Calculated properties

DFT-r2SCAN run on Si-doped GaAs (F-43m, 8.1×10²⁰ cm⁻³, 3.7% of As sites substituted), regularly spaced neutral dopants, constrained to the pristine r2SCAN cell, no SO coupling (remark: not checked against measurements) finished: conduction valley offset ΔEL from the band edge (undoped host) = 0.410 eV, shift of the L-point conduction band valley relative to EC after doping = -0.027 eV
HSE06 on r2SCAN geometries run on amorphous InGaZnO4 quenched at 270 K/ps, Ga atom (bonded to 4 O; 3.79 Å from the defect) at an O vacancy holding one H (charge -1; as H on metal; the missing O was bonded to 2 In, 1 Ga and 1 Zn; nearest metals In at 1.9 Å, Ga at 1.9 Å, Zn at 2.0 Å, In at 2.7 Å and Ga at 3.6 Å) (remark: such values missed their lab check; a learned potential made the glass; it may ionize in a larger cell; metals trap two of the electrons, and in HSE06 such forms are almost never as stable as charge +1) finished: ⁷¹Ga quadrupole coupling constant (C_Q) = -16.9 MHz
r2SCAN+rVV10 run on Si0.5Ge0.5(100)(2×1) with one Cl per dimer atom, etch step (*Si)2(*SiCl)GeCl + H(g) → (*Si)2GeHCl + *SiCl• (H• breaking the Ge-Si dimer bond, from the Ge side), initial Ge site coordination: 1 Cl at 2.16 Å + 3 Si at 2.40/2.41/2.46 Å, A_cell = 1.22 nm² (remark: one random arrangement of the alloy; other bonds change too) finished: ZPE(product) − ZPE(separated reactants) = 0.19 eV
ωB97M-V//ωB97X-D3(BJ) run on gaseous SeHEt, name: ethylhydridoselenium (remark: not checked against measurements) finished: adiabatic ionization energy = 8.74 eV
DFT-HSE06 run on interstitial O in a stack of amorphous HfO2 between W(110) electrodes with 6.2 more O per nm², 3.4 Å inside the electrode from interface 1, 8.8×10¹³ per cm² (remark: one site in one model; includes a wider rearrangement of the stack; not checked against measurements) finished: defect formation energy for electrons exchanged with the electrode Fermi level, with respect to O2 molecules = 0.58 eV
r2SCAN+rVV10 run on Sn-doped t-Hf0.5Zr0.5O2 (P42/nmc, 6.25% Sn on cation sites), stress-free, Hf15Zr15Sn2O64 SQS supercell, one configuration (remark: not checked against measurements) finished: mean high-frequency relative permittivity = 4.90
r2SCAN+rVV10//rev-vdW-DF2 run on the reaction Al(CH3)2(Cp)* → Al(CH3)2* + (Cp)* on Al-terminated Al3Ti(110) (remark: the same calculation in rev-vdW-DF2 missed its lab check; a reactant or product has no intact minimum) finished: saddle-point energy with respect to the gaseous reactant = -0.54 eV
DFT-HSE06 run on hexagonal La2O3 in P-3m1, vacancy of La next to a vacancy of O, charge -2, spin 1/2, on the O site with 4 La at a mean 2.39 Å, about Cs symmetry, nucleus: La with 7 O at 2.36 to 2.75 Å, 5.51 Å from the atom with the most spin (remark: the isotropic part lacks core polarization) finished: ¹³⁹La A-tensor principal component (smallest in magnitude) = 10.6 MHz, principal ¹³⁹La hyperfine coupling of second-largest magnitude = 10.8 MHz, largest-magnitude principal value of the HFC tensor A(¹³⁹La) = 11.9 MHz